Relaxed structures from a DFT study of Ge on Sc's site at the coherent twin boundary on (111) in Al3Sc (Pm-3m); a mirror twin

They can include metastable forms, forms that only their symmetry keeps from distorting, and reference structures, such as a clean host or a free molecule. Many lattices were held, and may come from another functional. Learned potentials proposed many of the starting structures, and made any amorphous part.

A periodic cell with the fault and a point defect at one site (126 Al, 1 Ge and 41 Sc atoms), relaxed in r2SCAN:
168
Lattice="8.668 -5.0045 0 0 10.0089 0 0 0 32.944" pbc="T T T"
Sc 5.779 -3.336 1.237
Al 1.445 -0.835 1.242
Al 4.333 -0.835 1.242
Al 7.223 -0.834 1.236
Al 0 1.669 1.242
Al 5.779 1.669 1.242
Al 1.444 4.17 1.242
Al 4.335 4.17 1.242
Al 7.224 4.171 1.236
Sc 0 6.673 1.237
Al 2.889 6.672 1.236
Sc 2.889 1.668 1.254
Al 4.338 -2.502 3.598
Al 7.222 -2.506 3.598
Al 2.889 -0.004 3.612
Sc 5.781 -0.002 3.605
Al 1.441 2.504 3.612
Al 4.338 2.504 3.612
Al 7.225 2.499 3.598
Al 0.002 5.008 3.598
Sc 2.889 5.008 3.605
Al 5.776 5.008 3.598
Sc 8.665 5.003 3.605
Al 1.441 7.507 3.598
Al 7.233 -4.159 5.956
Al 5.764 -1.665 5.956
Sc 8.635 -1.649 5.962
Al 1.463 0.845 5.987
Al 4.315 0.845 5.987
Al 7.213 0.845 5.956
Al 2.889 3.315 5.987
Sc 5.812 3.356 5.962
Al 1.44 5.824 5.956
Al 4.339 5.824 5.956
Al 0.015 8.344 5.956
Sc 2.889 8.302 5.962
Sc 5.779 -3.336 8.294
Al 1.414 -0.774 8.294
Al 4.364 -0.774 8.294
Al 7.105 -0.766 8.293
Al 0.037 1.612 8.294
Al 5.742 1.612 8.294
Ge 2.889 1.668 8.286
Al 1.512 4.167 8.294
Al 4.267 4.167 8.294
Al 7.341 4.239 8.293
Al 2.889 6.536 8.293
Sc 0 6.673 8.294
Al 7.233 -4.159 10.63
Al 5.763 -1.665 10.63
Sc 8.633 -1.648 10.625
Al 1.467 0.847 10.597
Al 4.312 0.847 10.597
Al 7.213 0.846 10.63
Al 2.889 3.311 10.597
Sc 5.814 3.356 10.625
Al 1.439 5.824 10.63
Al 4.339 5.824 10.63
Al 0.015 8.344 10.63
Sc 2.889 8.3 10.625
Al 4.338 -2.502 12.987
Al 7.222 -2.506 12.987
Al 2.889 -0.005 12.975
Sc 5.78 -0.001 12.978
Al 1.441 2.504 12.975
Al 4.338 2.504 12.975
Al 7.225 2.499 12.987
Al 0.002 5.008 12.987
Sc 2.889 5.006 12.978
Al 5.777 5.008 12.987
Sc 8.667 5.004 12.978
Al 1.441 7.507 12.987
Sc 5.779 -3.336 15.347
Al 1.445 -0.835 15.343
Al 4.333 -0.835 15.343
Al 7.222 -0.834 15.348
Al -0.001 1.669 15.343
Sc 2.889 1.668 15.332
Al 5.779 1.669 15.343
Al 1.443 4.17 15.343
Al 4.335 4.17 15.343
Al 7.224 4.171 15.348
Sc 0 6.673 15.347
Al 2.889 6.672 15.348
Al 7.225 -4.171 17.706
Al 5.778 -1.667 17.706
Al 1.445 0.834 17.701
Al 4.334 0.834 17.701
Al 7.222 0.834 17.706
Sc -0.001 3.337 17.704
Al 2.889 3.336 17.701
Sc 5.78 3.337 17.704
Al 1.446 5.838 17.706
Al 4.333 5.838 17.706
Al 0 8.342 17.706
Sc 2.889 8.34 17.704
Al 4.332 -2.501 20.066
Al 7.225 -2.501 20.066
Sc 0.001 0 20.072
Al 2.889 -0.002 20.065
Sc 5.778 0 20.072
Al 1.443 2.503 20.065
Al 4.336 2.503 20.065
Al 7.222 2.503 20.066
Al 0 5.003 20.066
Sc 2.889 5.003 20.072
Al 5.779 5.003 20.066
Al 1.446 7.508 20.066
Sc 5.779 -3.336 22.436
Al 1.446 -0.835 22.418
Al 4.332 -0.835 22.418
Al 7.224 -0.834 22.418
Al 0 1.67 22.418
Sc 2.889 1.668 22.433
Al 5.778 1.67 22.418
Al 1.443 4.169 22.418
Al 4.336 4.169 22.418
Al 7.223 4.17 22.418
Sc 0 6.673 22.436
Al 2.889 6.673 22.418
Al 7.299 -4.213 24.764
Sc 8.666 -1.667 24.764
Al 5.778 -1.581 24.764
Al 1.373 0.793 24.764
Al 4.406 0.793 24.764
Al 7.148 0.791 24.764
Sc 5.78 3.337 24.764
Al 2.889 3.419 24.764
Al 1.519 5.794 24.764
Al 4.259 5.794 24.764
Sc 2.889 8.339 24.764
Al 0.001 8.427 24.764
Sc 5.779 -3.336 27.093
Al 1.446 -0.835 27.11
Al 4.332 -0.835 27.11
Al 7.224 -0.835 27.11
Al 0 1.67 27.11
Sc 2.889 1.668 27.095
Al 5.778 1.67 27.11
Al 1.443 4.169 27.11
Al 4.336 4.169 27.11
Al 7.223 4.17 27.11
Sc 0 6.673 27.093
Al 2.889 6.673 27.11
Al 4.332 -2.501 29.462
Al 7.225 -2.501 29.462
Sc 0.001 0.001 29.455
Al 2.889 -0.002 29.464
Sc 5.778 0.001 29.455
Al 1.443 2.503 29.464
Al 4.336 2.503 29.464
Al 7.222 2.503 29.462
Al 0 5.002 29.462
Sc 2.889 5.003 29.455
Al 5.779 5.002 29.462
Al 1.446 7.508 29.462
Al 7.225 -4.171 31.823
Sc 2.889 -1.669 31.825
Al 5.778 -1.667 31.823
Al 1.445 0.834 31.828
Al 4.334 0.834 31.828
Al 7.222 0.833 31.823
Sc -0.001 3.337 31.825
Al 2.889 3.336 31.828
Sc 5.779 3.337 31.825
Al 1.446 5.838 31.823
Al 4.333 5.838 31.823
Al 0 8.342 31.823
